Calculated properties

| crystal | symmetry | system | functional | result | experimental value |
|---|---|---|---|---|---|
| Ba2InSbO6 | No. 123 | - | r²SCAN | calculated minimum direct band gap 1.649 eV | - |
| C18H14N2O2Te2 | No. 14 | - | DD-r2SCANH | calculated minimum direct band gap 3.042 eV | - |
| ordered Hg0.4Mg0.6S0.8Se0.2 | No. 160 | shear strain of +4.5% between the [11-20] and [0001] directions | HSE06 | calculated minimum direct band gap 1.502 eV | - |
| ScF3 | P63/mmc | - | r²SCAN | calculated minimum direct band gap 5.735 eV | - |
| Ga2Se3 | No. 169 | (10-10) in-plane biaxial strain of +1% | HSE06 | calculated minimum direct band gap 1.912 eV; strain energy per atom 1.161 meV atom⁻¹; average of the two in-plane principal stresses (tension taken as positive) 0.774 GPa | unstrained Ga2Se3 (α, sphalerite, F-43m): smallest direct gap = 2.1 eV |
| ordered K0.5Rb0.5CdIrCl6 | No. 5 | uniaxial strain ∥ [100]: +2%, transverse dimensions constant | r2SCANh | calculated minimum direct band gap 3.477 eV | - |
| MgInGaSiO6 | No. 146 | - | BEEF-vdW | calculated minimum direct band gap 2.854 eV | - |
| Au3TaS3Te | No. 160 | - | M08-HX | calculated minimum direct band gap 4.455 eV | - |
| Ag2GeS2Te | Imm2 | +3% shear strain between [001] and [100] | SCAN | calculated minimum direct band gap 0.320 eV | - |
| In2Ga4Te3S3 | Cm | - | LDA | calculated minimum direct band gap 1.021 eV | - |
| AlBNP | C2/m | - | r2SCAN+rVV10 | calculated minimum direct band gap 1.810 eV | - |
| Hg3Zn3SSe5 | P3m1 | - | HSE06 | calculated minimum direct band gap 0.533 eV | - |
| ZnSnGeO5 | No. 15 | - | HSE06 | calculated minimum direct band gap 3.763 eV | - |
| In2PbZrO6 | No. 146 | lattice fixed to that of Sc2PbZrO6 | LDA | calculated minimum direct band gap 2.992 eV | - |
| InSbSSe2 | P3m1 | -0.5% uniaxial strain along [11-20] | LDA | calculated minimum direct band gap 0.251 eV | - |
| HgN6 | No. 14 | - | OFR2 | calculated minimum direct band gap 2.289 eV | - |